Calculated properties

1. C2/c Y2SiO5 (11-1) on a P42/mmc PtS (112) substrate: r2SCAN+rVV10 with HSE06 band edges valence band lineup (film measured from the substrate) -2.39 eV, conduction band lineup (film measured from the substrate) 2.60 eV
2. P63/mmc YSF(0001) on P21/m Zn3Mo2O9(001): r2SCAN+rVV10 with HSE06 band edges valence band lineup (film measured from the substrate) 1.66 eV, conduction band lineup (film measured from the substrate) 0.79 eV